Calculated properties

Ir$_4$Pt$_5$ (#139) was studied in GGA-PBEsol, where its DOS within ~0.2 eV of E$_F$ equals 1.541 states/eV per atom, its Voigt–Reuss–Hill shear modulus equals 125.4 GPa, its Hill-averaged Young's modulus equals 333.2 GPa, its C11 equals 496.9 GPa, its C12 equals 213.8 GPa and its C13 equals 252.7 GPa.
Within rev-vdW-DF2, the (110) facet of HfZrAg (#107) (4.5 Å slab) is found to have a DOS within ~0.2 eV of E$_F$ of 1.470 states/eV per atom.
PdTaF$_6$ (#12) was studied in vdW-DF3-opt2 (remark: doubtful: the average over energy may be far from the value at the Fermi level itself, and can even change the other way), where its DOS within ~0.2 eV of E$_F$ equals 0.711 states/eV per atom.
Within GGA-PBEsol, the (100) facet of RuIr$_5$ (#65) (7.6 Å slab) is found to have a DOS within ~0.2 eV of E$_F$ of 1.372 states/eV per atom.